{"formula": "zinc-blende GaP", "sg": "F-43m", "case": "O on P's site next to a vacancy of Ga, charge -2, C3v symmetry", "xc": "HSE06 at r2SCAN's lattice", "remark": "the cell may be too small", "mean distance from O to 3 Ga neighbours (for the defect's O, 64-site cell, one k-point) [Å]": 1.996}